{"compound": "magnesium cadmium zinc oxide (MgCdZn6O8)", "space_group": "Cm, monoclinic", "method": "LDA", "remark": "doubtful: it includes the strain energy of another functional's geometry", "energy of mixing from MgZn3O4 and CdZn3O4 in the Pm structure [meV/atom]": 2.684}